First-principles data

SnGeSi6 (space group Pmm2), neutral Si-site vacancy (site 3 of 6), 32-atom supercell
functional: r²SCAN
theoretical highest occupied to lowest unoccupied eigenvalue gap: 0.000 eV

La6SbBi5 (space group C2/m)
functional: HSE06
DOS within ~0.4 eV of E_F: 0.100 states/eV per atom